At the r2SCAN+rVV10 level, triclinic (H6IO6)(HSO4) (P-1) shows a nearest neighbours (H–O) of 0.99 Å, a nearest neighbours (S–O) of 1.45 Å and a nearest neighbours (I–O) of 1.87 Å. At the r2SCAN+U level, monoclinic Sr4CaYCu4Co2O14 (C2/m) shows a nearest neighbours (Co–O) of 1.81 Å, a nearest neighbours (Cu–O) of 1.90 Å, a nearest neighbours (Y–O) of 2.38 Å, a nearest neighbours (Sr–O) of 2.39 Å and a nearest neighbours (Ca–O) of 2.42 Å. According to r²SCAN, monoclinic LaRhAl11 (C2/m) has a nearest neighbours (Al–Al) of 2.59 Å, a nearest neighbours (Rh–Al) of 2.59 Å and a nearest neighbours (La–Al) of 3.30 Å. At the r²SCAN level, cubic Ti3VIr (Pm-3m) shows a nearest neighbours (Ti–Ir) of 2.66 Å, a nearest neighbours (Ti–V) of 2.73 Å and a nearest neighbours (Ti–Ti) of 2.80 Å. According to r2SCAN+rVV10, hexagonal WMo3Te6Se2 (P-6m2) has a nearest neighbours (W–Se) of 2.57 Å and a nearest neighbours (Mo–Te) of 2.71 Å. At the r²SCAN level, rhombohedral Ba4Rh3NbO12 (R-3m) shows a nearest neighbours (Nb–O) of 1.99 Å, a nearest neighbours (Rh–O) of 2.01 Å and a nearest neighbours (Ba–O) of 2.78 Å. According to r²SCAN, tetragonal Fe2Rh3Cu (P4/mmm) has a nearest neighbours (Fe–Rh) of 2.54 Å and a nearest neighbours (Rh–Cu) of 2.58 Å. At the r²SCAN level, monoclinic Ca2Ir2Sn2B (C2/m) shows a nearest neighbours (Ir–B) of 1.91 Å, a nearest neighbours (Ir–Sn) of 2.62 Å and a nearest neighbours (Ca–B) of 2.83 Å. According to r²SCAN, orthorhombic BaMg5In2 (Immm) has a nearest neighbours (Mg–In) of 2.86 Å and a nearest neighbours (Ba–In) of 3.61 Å. According to r²SCAN, monoclinic RuCuZn4 (C2/m) has a nearest neighbours (Zn–Zn) of 2.39 Å and a nearest neighbours (Ru–Cu) of 2.65 Å. At the r²SCAN level, orthorhombic Sc3Co3Zn8 (Immm) shows a nearest neighbours (Co–Zn) of 2.42 Å, a nearest neighbours (Zn–Zn) of 2.45 Å, a nearest neighbours (Co–Co) of 2.49 Å, a nearest neighbours (Sc–Co) of 2.69 Å and a nearest neighbours (Sc–Zn) of 2.90 Å. At the r²SCAN level, monoclinic Ag2Al2GeO6 (C2/m) shows a nearest neighbours (Ge–O) of 1.86 Å, a nearest neighbours (Al–O) of 1.89 Å and a nearest neighbours (Ag–O) of 2.11 Å.